Calculated properties

B2 CoFe (Pm-3m, cubic)
functional: LDA
formation energy: 0.04 eV/atom

rhombohedral SrZrPd2Bi2 (R3m, rhombohedral)
functional: PBEsol
formation energy: -0.70 eV/atom

hexagonal YP2 (P6/mmm, hexagonal)
functional: PBEsol
formation energy: -0.82 eV/atom

rhombohedral scandium aluminate (R3c, rhombohedral)
functional: PBEsol
remark: doubtful: it includes the strain energy of another functional's geometry
formation energy: -3.30 eV/atom

trigonal Ga2AlAsSb2 (P3m1, trigonal)
functional: r2SCAN
remark: doubtful: it includes the strain energy of another functional's geometry
formation energy: -0.32 eV/atom

tetragonal Sn4SeSTe2 (P4/mmm, tetragonal)
functional: PBEsol
formation energy: -0.31 eV/atom

trigonal Ba2SbNbTe6 (P-3m1, trigonal)
functional: PBE
remark: doubtful: it includes the strain energy of another functional's geometry
formation energy: -0.68 eV/atom

rhombohedral lithium gallium telluride (R3m, rhombohedral)
functional: rev-vdW-DF2
formation energy: -0.24 eV/atom

cubic MgZrRuAl (F-43m, cubic)
functional: SevenNet-l3i5 (machine-learned potential)
formation energy: -0.28 eV/atom

K4HgP2 (R-3m)
functional: SevenNet-l3i5 (machine-learned potential)
formation energy: -0.41 eV/atom

cubic Sc3AlN4 (Pm-3m, cubic)
functional: r2SCAN
formation energy: -1.88 eV/atom

LaNi2Si2 (I4/mmm)
functional: PBE
formation energy: -0.78 eV/atom

trigonal InYAl2N4 (P3m1, trigonal)
functional: PET-MAD-S 1.6 (machine-learned potential)
formation energy: -1.09 eV/atom

tetragonal BaCr2As2 (I4/mmm, tetragonal)
functional: optB88-vdW
formation energy: -0.56 eV/atom

Li3SrScTe4 (P-43m)
functional: PBE
formation energy: -0.99 eV/atom

orthorhombic MnFeCo2Ni4 (Pmm2, orthorhombic)
functional: MACE-MPA-0 (machine-learned potential)
formation energy: -0.07 eV/atom

rhombohedral Mg2GeZnO4 (R3m, rhombohedral)
functional: PBE
formation energy: -1.77 eV/atom

HfCoSi2 (Pmmm)
functional: PBEsol
formation energy: -0.46 eV/atom

monoclinic Y2Sc3InN6 (C2/m, monoclinic)
functional: PET-OMAD-S+D3(BJ) (machine-learned potential)
formation energy: -1.73 eV/atom

trigonal GaY3N4 (P3m1, trigonal)
functional: vdW-DF-cx
remark: doubtful: it relaxed to a cell whose proportions differ from the given one's by over 8%
formation energy: -1.55 eV/atom

trigonal Hg2SSe (P3m1, trigonal)
functional: revTPSS
remark: doubtful: it includes the strain energy of another functional's geometry
formation energy: -0.11 eV/atom

SrBiS2F, sheet
functional: SevenNet-l3i5 (machine-learned potential)
formation energy: -1.78 eV/atom

KZn4SbO3 (P-6m2)
functional: PBE
formation energy: -0.92 eV/atom

cubic K2AuAsCl6 (Fm-3m, cubic)
functional: WC
remark: doubtful: it includes the strain energy of another functional's geometry
formation energy: -1.28 eV/atom